r²SCAN+rVV10 predicts that BiGa₂O₅ in Pmc2₁, #26 has a ΔEf of -1.72 eV per atom.
r2SCAN gives CuS2 in C2/m a ΔEf of -0.17 eV per atom.
r²SCAN+U gives fluorite-type cobalt(II) fluoride a ΔEf of -2.33 eV per atom. As measured, CoF2 (P42/mnm) has a formation enthalpy of -692 kJ/mol (single crystal, 298 K).
r²SCAN+rVV10 predicts that B₄CN₄ in R3̄c, #167 has a ΔEf of -1.19 eV per atom.